compound & system & method & remark & In 3d BE shift vs. the defect-free film's In mean (average of 6 In sites) [eV] & In 3d CLS (min. of 6 In sites, site BE minus average In BE in the defect-free film) [eV] & In 3d binding energy minus its mean over In atoms in the defect-free film, highest of 6 sites where the atom in question is In [eV] \\
\hline
amorphous ternary oxide containing indium and zinc in a mole ratio of 1 to 2 & metal atom (of those within 4 Å) whose 1s level changes most at interstitial H (charge +1) & r²SCAN ΔSCF & not checked against measurements; a learned potential made the glass; without the cell's charged background, about 0.2 eV higher per unit of positive charge; some sites include a lasting rearrangement of the glass & 0.19 & -0.02 & 0.46 \\